DFT results

non-crystalline InGaZnO<sub>4</sub>, Zn atom (bonded to 4 O; to 5 O without the defect; 3.73 Å from the defect) at interstitial H (charge +1; as a hydroxyl; nearest metals Ga at 2.3 Å, In at 2.7 Å, In at 2.8 Å, Ga at 2.8 Å and In at 3.0 Å) by r2SCAN (remark: such values missed their lab check; a learned potential made the glass) → nuclear quadrupole coupling constant C_Q of ⁶⁷Zn -29.6 MHz, electric field gradient asymmetry parameter 0.83